Computed values

r2SCAN+rVV10 predicts that Ba5Sb2AsO in Cmc21 has an average Bader charge of Ba of 1.29 e, an average Bader charge of Sb of -1.71 e, an average Bader charge of As of -1.59 e and an average Bader charge of O of -1.46 e.
r²SCAN predicts that V2Pd8Pt in C2/m has an average Bader charge of V of 1.23 e, an average Bader charge of Pd of -0.27 e and an average Bader charge of Pt of -0.29 e.
r²SCAN gives orthorhombic intermetallic Ba4PtAg3 in Pmm2 an average Bader charge of Ba of 1.14 e, an average Bader charge of Pt of -1.53 e and an average Bader charge of Ag of -1.01 e.
r²SCAN predicts that orthorhombic intermetallic VPd6Zn5 in Cmmm has an average Bader charge of V of 1.14 e, an average Bader charge of Pd of -0.55 e and an average Bader charge of Zn of 0.43 e.
r²SCAN predicts that orthorhombic zirconium tantalum boride ZrTaB3 in Cmcm has an average Bader charge of Zr of 1.67 e, an average Bader charge of Ta of 1.14 e and an average Bader charge of B of -0.94 e.
r2SCAN+rVV10 gives monoclinic palladium hafnium telluride PdHfTe2 in P2_1/c an average Bader charge of Pd of -0.63 e, an average Bader charge of Hf of 1.77 e and an average Bader charge of Te of -0.57 e.
r2SCAN+rVV10 gives GaAlF4 in C2/m an average Bader charge of Ga of 0.89 e, an average Bader charge of Al of 2.65 e and an average Bader charge of F of -0.88 e.
r²SCAN gives rhombohedral CClLa2 in R-3m an average Bader charge of La of 1.49 e, an average Bader charge of C of -2.09 e and an average Bader charge of Cl of -0.88 e.